We ran HSE on neutral antisite vanadium on the Ag sublattice in AgF6V (P42/mcm) (32-atom cell) and found that its theoretical gap between filled and empty levels is 1.914 eV and its net spin moment of the cell is 4 μB.

When Ru substituting for Ir in CaIr2Ge2 (I4/mmm) (1 in 10) is calculated with optB88-vdW, the density of states within about 0.4 eV of the Fermi level is 0.314 states/eV per atom.

When AgSSeY (Cmm2) is calculated with r²SCAN, the lattice constant a is 9.183 Å, the lattice constant b is 9.675 Å and the lattice constant c is 4.173 Å.

When a Mg atom occupying a Sr lattice site in infinite-layer CuO2Sr (1 in 8) is calculated with r2SCAN+D3(BJ), the density of states within about 0.4 eV of the Fermi level is 0.190 states/eV per atom.

When a (1 0 0) slab of AgNa2O4P (I-42m) (12.1 Å film) is calculated with HLE17, the ionization energy is 6.3 eV.

When a (10-10) slab of Cu3Sr (P63/mmc) (10.8 Å film) is calculated with HISS (remark: doubtful: it includes the strain energy of another functional's geometry), the surface energy is 1.1 J/m2.

We ran GGA-PBEsol on a B atom occupying a Te lattice site in Nb5Te4 (I4/m) (1 in 12) and found that its density of states within about 0.4 eV of the Fermi level is 0.574 states/eV per atom.

We ran LC-ωPBE on Po2RbSc (R-3m) and found that its bulk modulus is 32 GPa.

We ran PET-OMAD-S (machine-learned potential) on La3N6W2 (I4/mmm) (remark: doubtful: the cell is unstable against strain in DFT) and found that its bulk modulus is 169 GPa.

When Cd2K2STe2 (C2/m) is calculated with GGA-PBEsol, the elastic Debye temperature is 136.6 K.

When a Pd atom occupying a Rh lattice site in Ir2Rh (Immm) (1 in 9) is calculated with HISS, the density of states within about 0.4 eV of the Fermi level is 0.670 states/eV per atom.

When a (0 0 1) slab of Ti4W (P21/m) (6.9 Å film) is calculated with r²SCAN, the surface energy is 2.0 J/m2.